O vacancy near the o-Hf$_{0.5}$Zr$_{0.5}$O$_{2}$(100)/a-SiO$_{2}$ interface, depth 5.7 Å into o-Hf$_{0.5}$Zr$_{0.5}$O$_{2}$ measured from interface 2, 2 Hf + 1 Zr coordination by HSE06 (remark: one site in one model; the defect moves or rebonds away from this site; this method missed its lab check; includes rebonding) -> total mass-weighted displacement, +2/0 13.6 amu^½ Å
sinoite (disilicon dinitride oxide), point defect V$_\text{Si}$, N↑ − N↓ equivalent to 0 μB at q = -2 and 1 μB at q = -3, higher-lying local minimum at q = -2 by HISS -> offset ΔQ of the potential energy curve minima for charge states -2 and -3 7.06 amu^½ Å, largest single-atom relaxation between charge states -2 and -3 0.88 angstrom